Computed values

According to r²SCAN on r²SCAN+rVV10 geometries, intact adsorbed PhSH on clean Mo(110) (surface coverage 0.89 nm⁻²) (remark: at best metastable, as a reacted form is lower) has a surface work function in the presence of the adsorbate of 3.75 eV.